Task: estimate the ωB97M-V//r²SCAN+rVV10 result for N adatom on clean InP(110) (adsorbate density 0.68 nm^-2) (remark: the same calculation in r2SCAN+rVV10 missed its lab check; a bond of the surface opens).
Answer: adsorption energy (negative if bound) -3.09 eV and adsorption energy with respect to 1/2 N₂(g) 1.92 eV

Task: estimate the HSE06 hybrid DFT result for Al on the N site (Al_N) in wurtzite AlN (#186) (charge 0, spin 1, about C3v symmetry, nucleus: Al with 3 N at 1.86 to 1.87 Å and 1 Al at 2.32 Å, 2.32 Å from the atom with the most spin, mean of 3 alike) (remark: the isotropic part lacks core polarization).
Answer: ²⁷Al Fermi contact coupling A_iso 114 MHz and ²⁷Al anisotropic hyperfine constant b (A∥ = a + 2b) 14.0 MHz

Q: What does r²SCAN+rVV10 give for the reaction Hf(NMe2)4 → Hf(NMe2)3* + NMe2* (Hf(NMe2)4 = tetrakis(dimethylamido)hafnium) at a full inhibitor layer of ethanethiol (bound by EtSH → C2H5S* + ½ H2; 6.1 per nm²), less one molecule per cell, on clean (110) facet of W (1.48 nm² surface unit cell) (remark: not checked against measurements; an unconfirmed saddle)?
A: The ETS relative to the separated reactants is 1.38 eV, the reaction barrier from the adsorbed state is 2.07 eV and the increase in TS energy caused by the inhibitor, relative to the uninhibited surface, each at its best site is 4.96 eV.

Task: estimate the DD-r²SCAN result for a C interstitial (Cᵢ) in 4H-SiC (spin-polarized, total moment 2 μB at charge state 0 and 1 μB at charge state -1, not the lowest-energy structure but a metastable one at charge state 0) (remark: such values missed their lab check).
Answer: free-to-bound emission linewidth at 0 K (hole capture in charge state -1) 0.49 eV

Task: estimate the scalar-relativistic LDA result for an isolated pair of neutral K and Sn atoms (lowest electronic state found, classical scattering by the repulsive part of the potential, by centre-of-mass energy) (remark: not checked against measurements).
Answer: elastic momentum-transfer cross section Qm at 100 eV 4.61 Å², elastic momentum-transfer cross section Qm at 300 eV 2.70 Å², elastic momentum-transfer cross section Qm at 1000 eV 1.40 Å² and elastic momentum-transfer cross section Qm at 3000 eV 0.689 Å²

Q: What does HSE06-D3(BJ)//r²SCAN+rVV10 give for the reaction O-Si(nPr)Cl2* + H → O-Si(nPr)Cl* + HCl (ligand's removal by a hydrogen atom; following O-H* + Si(nPr)Cl3 → O-Si(nPr)Cl2* + HCl; the grafted Si is bonded to one O of the surface) on α-cristobalite SiO2(101) with 4.9 single silanols per nm² (1.63 nm² cell) (remark: not checked against measurements)?
A: The energy barrier measured from the adsorbed state is 0.75 eV, the ETS relative to separated reactants is 0.74 eV, the reverse barrier from the adsorbed products is 0.64 eV and the maximum uphill energy along the full pathway through desorption, from any state to any later one is 0.75 eV.

Q: What does r2SCAN meta-GGA give for interstitial Co in alpha-Al2O3 (R-3c) (net spin 1 μB at charge 0 and 0 μB at charge -1) (remark: one charge is never the lowest (negative U))?
A: The configuration coordinate displacement ΔQ for the 0/-1 transition is 5.83 amu^½ Å and the max. atomic displacement, 0/-1 is 0.57 angstrom.

Q: What does collision-limit rate theory on ωB97M-V//ωB97X-D3(BJ) give for the exchange reaction ZrF₄(g) + AlI₃(g) → ZrF₃I(g) + AlFI₂(g) (remark: not checked against measurements; no saddle was found, and the real rate may be far lower; the pair may be trapped as a complex)?
A: The upper bound on log10(k∞/cm³ molecule⁻¹ s⁻¹) at 100 °C is -9.9, the upper bound on log10(k∞/cm³ molecule⁻¹ s⁻¹) at 200 °C is -9.8, the upper bound on log10(k∞/cm³ molecule⁻¹ s⁻¹) at 300 °C is -9.7 and the upper bound on log10(k∞/cm³ molecule⁻¹ s⁻¹) at 400 °C is -9.6.